DFT results

| crystal | space group | theory | result |
|---|---|---|---|
| Cr-Ni-Al compound Cr2Ni9Al | P4/mmm | r²SCAN | K0 193 GPa |
| AcScPuO6 (actinium scandium plutonium oxide) | P-31c | r2SCAN+U | magnitude of ms(Pu) with SOC 1.96 Bohr magnetons; net spin magnetisation including spin-orbit coupling 1.92 μB per formula unit |
| Fe-Rh compound FeRh8 | I4/mmm | r²SCAN | interband contribution to ε2 at 0.5 eV 249; interband contribution to ε2 at 0.75 eV 127; interband contribution to ε2 at 1 eV 96; interband contribution to ε2 at 1.25 eV 76; interband contribution to ε2 at 1.5 eV 58; interband contribution to ε2 at 2 eV 32 |
| BaTiRhP2 | I-4m2 | r²SCAN | ρλ along the worst axis 101 ×10⁻¹⁶ Ω m² |